First-principles data

Compound; Space group; Functional; Energy per atom referenced to the P-421m structure [meV/atom]
tetragonal tungsten trioxide; P4/ncc; DFT-PBE; 3.97